amorphous oxide with a metal composition of In:Ga:Zn = 2:1:2, Zn atom (bonded to 4 O; to 5 O without the defect; 2.03 Å from the defect) at an O vacancy (charge +2; the missing O was bonded to 2 In, 1 Ga and 1 Zn; nearest metals Zn at 2.0 Å, Ga at 2.5 Å, In at 2.6 Å, In at 2.7 Å and Ga at 2.8 Å) | r2SCAN (remark: not checked against measurements; a learned potential made the glass; without the cell's charged background, about 0.2 eV higher per unit of positive charge; with the core hole its sign may differ) | initial-state Zn 1s binding-energy shift (relative to its element's mean in the defect-free film): -0.21 eV | initial-state Zn 1s binding-energy shift (relative to the same atom without the defect): 0.32 eV
P substituting for Al at the Σ5 (210)[001] symmetric tilt grain boundary in RuAl with the CsCl structure, solute at the Al site with the most free volume, 1 atom per 1.19 nm² | r2SCAN (remark: not checked against measurements) | segregation energy from a substitutional site in bulk RuAl (negative if bound): 0.84 eV
a shorted capacitor of tetragonal (P4mm) BaTiO3 (001) on SrO-ended SrRuO3(001) and under TiN(001), 17 cation planes thick, ending in TiO2, cubic perovskite SrRuO3 and rock-salt TiN strained to fit the film, abrupt single-domain model, polarized away from the top interface, reached by spontaneous reversal from the opposite polarity | LDA on r2SCAN+rVV10 geometries (remark: not checked against measurements; the top electrode is strained by up to 6.1%; sensitive to spin; carriers spilled into the film in r2SCAN+rVV10, so barriers and fields reflect a pinned band edge, not the interface) | out-of-plane electric field in the film (negative if it opposes the polarization): 0.0 MV/cm
β-CSi, Au_Si center, 3C polytype, charge +1, spin 1, about C1 symmetry, nucleus: C with 4 Si at 1.88 to 1.89 Å, 5.48 Å from the atom with the most spin, mean of 2 alike | r2SCAN on HSE06 geometries (remark: the ground state is unsure; in a test radical the isotropic part was over 25% off the all-electron value) | isotropic ¹³C hyperfine coupling a: 8.75 MHz | axial ¹³C hyperfine coupling b (A∥ = a + 2b): 2.25 MHz